Within DFT (PBE), the (311) surface of Cu [Fm-3m] (9.7 Å film) is found to have an electronic density of states near the Fermi level (within about 0.2 eV) of 0.320 states/eV per atom. The (11-20) surface of manganese(II) telluride [P63/mmc, no. 194] (8.4 Å thick) was studied in PET-OMat-S (machine-learned potential) (remark: not the ground state), where its surface energy γ equals 0.41 J/m². The (11-20) surface of RuIrSi4 [R-3m, no. 166] (5.7 Å thick) was studied in DFT (PBEsol), where its mean nearest-neighbour distance equals 2.405 Å, its separation of the film's two opposite outermost atomic planes equals 3.872 Å and its shortest interatomic distance d_min equals 2.387 Å. A (11-20) film of Ni (about 8 Å thick, with Pd for the outermost Ni) was studied in DFT-LDA, where its WF equals 5.24 eV. A neutral vacancy on the aluminum sublattice (V_{Al}) (site 2 of 5) in WMoAl10 [P312, no. 149] (36-atom host supercell) was studied in DFT (PBEsol), where its electronic density of states near the Fermi level (within about 0.4 eV) equals 0.290 states/eV per atom. cesium hexaiodoplatinate [Fm-3m, no. 225] was studied in BLYP, where its Voigt–Reuss–Hill shear modulus equals 4.85 GPa, its polycrystalline Young's modulus (Hill) equals 12.72 GPa, its elastic constant C11 equals 16.00 GPa, its elastic constant C12 equals 9.00 GPa, its elastic constant C44 equals 6.03 GPa and its Voigt-Reuss-Hill Poisson ratio ν_VRH equals 0.313. The (110) surface of thortveitite-type magnesium pyroarsenate (15.5 Å thick) was studied in HSE03, where its calculated band gap Eg equals 4.82 eV. The (111) surface of W [Im-3m] (10.1 Å film) was studied in RPBE, where its WF equals 4.08 eV. In the lab, it shows a work function of 4.3 eV (single crystal, (111) face, thermionic emission). TaMoN [P4/nmm, no. 129] was studied in revPBE, where its electronic density of states near the Fermi level (within about 0.4 eV) equals 0.280 states/eV per atom. 3C-silicon carbide was studied in HSE06@PBE, where its calculated band gap Eg equals 2.26 eV. As measured, SiC (F-43m) has a band gap of 2.2 eV (3C, 298 K). Within DFT (PBE), the (100) surface of marcasite-type iron diselenide [Pnnm, no. 58] (11.7 Å thick) (remark: doubtful: it includes the strain energy of another functional's geometry) is found to have a surface energy γ of 1.72 J/m². The (010) surface of TiTaSi2 [P-6m2, no. 187] (5.8 Å thick) was studied in vdW-DF-cx, where its WF equals 3.12 eV. PtNiSi2 [P4mm, no. 99] was studied in DFT (r2SCAN), where its electronic density of states near the Fermi level (within about 0.2 eV) equals 0.245 states/eV per atom and its ⟨vF⟩ equals 5.873 10⁵ m/s. A neutral selenium antisite on the tungsten site (Se_{W}) (next to 6 Se) in W2Se3Te [P3m1, no. 156] (24-atom cell, chemical potentials of the pure elements) was studied in DFT-LDA (remark: doubtful: it includes the strain energy of another functional's geometry), where its defect formation energy equals 4.49 eV. Within PET-OMAD-S+D3(BJ) (machine-learned potential), a neutral vacancy on the indium sublattice (V_{In}) (next to 4 P) in In3Ga3P5As [P3m1, no. 156] (36-atom cell, chemical potentials of the pure elements) is found to have a defect formation energy of 3.59 eV. Al3In2BN6 [P1] was studied in PET-OMat-S (machine-learned potential), where its Voigt–Reuss–Hill shear modulus equals 109.5 GPa, its polycrystalline Young's modulus (Hill) equals 273.8 GPa, its maximum zone-centre vibrational frequency of the computational cell equals 782.0 cm^-1, its formation energy referenced to the Cm phases of AlInN2 and AlBN2 equals 40.49 meV per atom, its Voigt-Reuss-Hill Poisson ratio ν_VRH equals 0.250 and its polycrystalline longitudinal sound velocity equals 8.072 km s⁻¹. A neutral vacancy on the copper sublattice (V_{Cu}) in HgBa2CuO4 [P4/mmm, no. 123] (32-atom host supercell) was studied in DFT (PBEsol), where its average nearest-neighbor outward relaxation at the defect site equals 0.135 Å and its displacement d_max of the most displaced host atom equals 0.135 Å. A sheet of In3GaSe3S [Pm] (2 layers) was studied in PBE+D3(BJ), where its energy of cleavage equals 0.31 J/m². The (010) surface of InAlN2 [Pmc21, no. 26] (11.6 Å thick) was studied in DFT (PBE), where its mean nearest-neighbour distance equals 1.954 Å, its separation of the film's two opposite outermost atomic planes equals 9.412 Å and its shortest interatomic distance d_min equals 1.895 Å. The (11-20) surface of AgInTe2 [R3m] (7.0 Å film) was studied in DFT (PBEsol) (remark: doubtful: it includes the strain energy of another functional's geometry), where its surface energy γ equals 0.28 J/m². Within SevenNet-l3i5 (machine-learned potential), the (11-20) surface of PbSnSTe [R3m, no. 160] (8.6 Å thick) is found to have a surface energy γ of 0.15 J/m². Within PET-OMat-S (machine-learned potential), Mg3Al3Cd [Cm, no. 8] is found to have a cell volume per atom of 19.9 Å³ per atom. Within PBE+D3(BJ), Ga5Al3Se8 [P3m1] is found to have a lattice constant a of 3.756 Å and a lattice parameter c of 32.05 Å. The (11-20) surface of Cr2CO [P-6m2, no. 187] (5.4 Å thick) was studied in DFT (PBE) (remark: doubtful), where its mean nearest-neighbour distance equals 1.932 Å, its separation of the film's two opposite outermost atomic planes equals 4.153 Å and its shortest interatomic distance d_min equals 1.894 Å. Calcium incorporated on the magnesium sublattice (Ca_{Mg}) in dolomite-type MgCdC2O6 (1 of 4 replaced) was studied in DFT (r2SCAN), where its calculated largest energy gap near the Fermi level equals 4.227 eV and its calculated E_LUMO − E_HOMO equals 4.227 eV. P substituting for C (next to 6 Nb) in HfNbAlC [P-3m1] (1 in 8) was studied in DFT (PBEsol) (remark: doubtful: it includes the strain energy of another functional's geometry), where its ΔE_sub equals 0.93 eV. Within DFT (PBE), the (11-20) surface of Ag2LiCl2Br [P3m1] (5.8 Å film) is found to have a calculated Eg^dir of 2.167 eV. Ge3C [P3m1] was studied in DFT (PBE), where its electronic density of states near the Fermi level (within about 0.2 eV) equals 0.173 states/eV per atom and its ⟨vF⟩ equals 4.777 10⁵ m/s. The (100) surface of O'3-sodium nickelate [C2/m, no. 12] (7.5 Å thick) was studied in DFT (PBEsol), where its WF equals 5.78 eV. NaLi5Cl4Br2 [C2/m, no. 12] was studied in DFT (PBEsol), where its cell volume per atom equals 18.5 Å³ per atom. Within DFT (PBE), a neutral lithium interstitial (Li_{i}) in Si3GeO8 [C2, no. 5] (24-atom cell, chemical potentials of the pure elements) is found to have a defect formation energy of -0.18 eV. Within DFT-LDA, GeSi5 [P-3m1, no. 164] is found to have a calculated largest energy gap near the Fermi level of 0.554 eV and a calculated E_LUMO − E_HOMO of 0.554 eV.